Computed values

According to PBEsol on HSE06 geometries, the chlorine–phosphorus complex (Cl_C–P_Si) in 4H-SiC in P6_3mc, no. 186 (4H polytype, charge -1, spin 1/2, on the hexagonal site of C and the quasi-cubic site of Si, about C1 symmetry) has a total carbon spin population of 0.31 electrons, a total chlorine spin population of 0.02 electrons, a total phosphorus spin population of 0.01 electrons and a total silicon spin population of 0.66 electrons.